DFT results

According to ωB97M-V/SMD//B3LYP-D4, the reaction of the HF2⁻ anion with InF2(H2O)–OIn(OH)2(H2O) (model compound for In2O3) that cleaves the In–O linkage in water (3 additional explicit waters, etchant concentration 1 mol/L, via initial coordination of the entering group to the metal) (remark: this method missed its lab check; the change with temperature is unreliable; the metal has fewer neighbors than in many solids, so may react far more easily than its film; the metal may hold too few waters; ωB97M-V's barriers on metals are below measured ones; forms with a further bridge, which can be much lower, were left out) has a Gibbs free energy of activation ΔG‡ at 80 °C for the greatest climb from the reactants or any previously reached minimum of 52.0 kJ/mol and a log10 of the reaction rate per bond in 1/s from the Eyring equation at 80 °C with 1 M etchant of 5.2. According to RPBE + Boltzmann transport with electron-phonon scattering, L12 Ga3Sc (remark: the same calculation in r2SCAN missed its lab check on Hall coefficients for a constant mean free path) has an ordinary RH at 295 K (low-field limit, negative if electron-like) of -2.61 ×10⁻¹⁰ m³/C and a 295 K carrier Hall mobility (phonon scattering only) of 18 cm2/V·s.